DFT results

aluminum nitride (AlN), vacancy–magnesium complex (V$_\text{Al}$–Mg$_\text{Al}$), charge 0, spin 1, about Cs symmetry, nucleus: Al with 4 N at 1.83 to 1.89 Å, 1.89 Å from the atom with the most spin, mean of 2 alike by DD-PBE0 on HSE06 geometries (remark: the ground state is unsure; may be spin-contaminated) => ²⁷Al nuclear quadrupole coupling constant (NQCC) 4.75 MHz, spin density integrated over the atom's Voronoi cell 0.001 electrons